DFT results

N₂H₄* dissociation to NH₂NH* and H* on Ir(211) with 1.6 preadsorbed methylcyclopentadienyl groups per nm², supercell area of 1.82 nm²
functional: r²SCAN+rVV10//rev-vdW-DF2
remark: not checked against measurements
ΔrE for separately adsorbed species: -0.77 eV

Hf(NH₃)I₄(a) → Hf(NH₃)I₃(a) + I(a) on HfN(100)-Hf/N
functional: RPBE//rev-vdW-DF2
remark: this method puts whole depositions too far uphill
ΔrE for separately adsorbed species: 0.09 eV